crystal	symmetry	case	experiment	method	remark	result
NiAs-type TiSe	-	tungsten dopant on a titanium site, substitution level 1/18	-	SOGGA11	-	substitution energy 2.98 eV
AuCu₂Sn₃	P3̄m1	-	-	HSE12s	-	computed band gap 0.00 eV
AuInTe₂	I4̄2m	-	-	HSE06	-	computed band gap 1.82 eV
Y₂MnS₄	Cmc2₁	-	-	PBEsol+DMFT	not the ground state	largest lasting moment of a d shell in the paramagnet 4.784 μB; largest instantaneous moment of a d shell 4.806 μB
Sc₄CoSb	C2/c	-	-	PET-OMat-S+D3(BJ) (machine-learned potential)	-	lowest optical phonon at the zone centre (negative if imaginary) 72.07 cm⁻¹
V₅MnFe₄(110)	P4/mmm	8.0 Å thick film	-	r²SCAN	doubtful	surface energy 2.37 J/m²
Mn2NiO8	P-3	sheet, 2 layers	-	LDA+U	-	net magnetic moment 0.18 μB per atom
Co2Pd3Ni	P3m1	(11-20) surface, 7.9 Å film	-	r²SCAN	-	density of states within about 0.2 eV of the Fermi level 0.954 states/eV per atom; spin polarisation near the Fermi level -60.45 %; largest spin moment on one atom 2.206 μB
Ca₅MgTeS₅	Cm	-	-	PBEsol	-	formation energy -1.94 eV per atom
PtCu₆(101̄1)	R3̄m	6.9 Å thick film	-	MEAM (force field)	-	surface energy 1.24 J/m²
MgNiIn	Pnma	-	-	PBEsol	-	density of states within about 0.4 eV of the Fermi level 0.483 states/eV per atom; shear modulus (Hill average) 31.73 GPa; Young's modulus (Hill average) 83.02 GPa; Poisson's ratio (Hill average) 0.308; longitudinal speed of sound in a polycrystal 4.388 km/s; transverse speed of sound in a polycrystal 2.311 km/s
GaAlBN₃	Cmc2₁	neutral nitrogen-site vacancy (site 1 of 3), 24-atom supercell, referenced to the pure elements	-	HSE06	doubtful: it includes the strain energy of another functional's geometry	formation energy 4.95 eV
MnSn4	Fmmm	neutral Mn interstitial, 30-atom cell	-	PBEsol	-	largest shift of a host atom 0.100 Å
Sr₂CN₂F₂(112̄0)	P3̄m1	8.0 Å thick film	-	GAM	doubtful: it includes the strain energy of another functional's geometry	surface energy 0.56 J/m²
Ti₃NbGe₅Si₃	P2	zinc dopant on a germanium site (next to 4 Ge, 1 Nb, 5 Si and 4 Ti), substitution level 1/15	-	r2SCAN+SOC	-	density of states within about 0.4 eV of the Fermi level 0.336 states/eV per atom
SrPtZn	Pnma	-	-	PBEsol	-	density of states within about 0.4 eV of the Fermi level 0.347 states/eV per atom
V₅B₂Ge	I4/mcm	neutral boron self-interstitial, 32-atom simulation cell	-	r²SCAN	-	density of states within about 0.4 eV of the Fermi level 0.395 states/eV per atom
HfSnPtSe₆	-	neutral hafnium-on-tin antisite in a sheet, 36-atom supercell, referenced to the pure elements	-	r²SCAN	-	formation energy -3.35 eV
NbWMo	-	(110) thin film, ~8 Å thick ({10-10} of the parent hexagonal lattice), outermost W replaced by Co	-	HSE06	-	work function 3.68 eV
HfRhNiZn	I-4m2	-	-	r²SCAN	-	lattice constant a 4.059 Å; lattice constant c 6.997 Å
Y₃IrAl₃SnGe	P3	-	-	rev-vdW-DF2	-	density of states within about 0.4 eV of the Fermi level 0.292 states/eV per atom
ScZr₂In₃(100)	Cmmm	6.6 Å thick film	-	MACE-MPA-0 (machine-learned potential)	-	surface energy 1.15 J/m²
MgYHgTl(110)	F4̄3m	7.6 Å thick film	-	PBEsol	-	work function 3.92 eV
VCrPd₆	P4/mmm	neutral chromium-on-palladium antisite (next to 4 Cr and 8 Pd), 32-atom simulation cell	-	PBEsol	-	density of states within about 0.4 eV of the Fermi level 1.011 states/eV per atom; spin polarisation near the Fermi level 62.60 %; net spin moment of the cell 20.17 μB; largest spin moment on one atom 3.088 μB
Ti₂WB₂(100)	P4/mbm	9.0 Å thick film	-	r²SCAN	-	surface energy 3.54 J/m²
Fe3C	Pnma	-	formation enthalpy 21 kJ/mol (298 K)	r²SCAN	doubtful: it includes the strain energy of another functional's geometry	formation energy 0.17 eV per atom
Rb₂NaRhF₆(110)	Fm3̄m	9.0 Å thick film	-	HSE06	-	surface energy 0.45 J/m²
Sr₅Mg₄Zn	P4/mmm	-	-	PBEsol	-	formation energy -0.07 eV per atom
Ca₂InGaN₂	P4mm	neutral gallium-on-nitrogen antisite (next to 1 Ga), 24-atom supercell, referenced to the pure elements	-	r2SCAN+SOC	doubtful: it includes the strain energy of another functional's geometry	formation energy 4.34 eV
CsSrSbBr6	P312	(11-20) surface, 11.4 Å film	-	r²SCAN	doubtful: the cells may differ in a second way, such as a distortion that only some of them made, so their differences needn't come from the stated change	electron affinity 3.85 eV
MnAuO₃(100)	P2₁/m	17.8 Å thick film	-	GAM	not the ground state	largest spin moment on one atom 3.778 μB
Ba₂Pd₄ZnAs₃	P4̄m2	-	-	r²SCAN	-	lattice constant a 4.526 Å; lattice constant c 10.21 Å